Calculated properties

Compound & System & Method & Remark & log10(equilibrium coverage) of the molecularly adsorbed species at 250 °C, as a fraction of sites and with reactions neglected \\
\hline
clean Ru(0001) & methoxo(methyl)bis(methylcyclopentadienyl)hafnium adsorbed on a full inhibitor layer of pyridine (bound by pyridine → pyridine*; 2.5 per nm²), in-plane cell area 1.57 nm², pressure of the gas 10 Pa & transition-state theory on r2SCAN+rVV10 & not checked against measurements; with estimated vibrations & -6.9 \\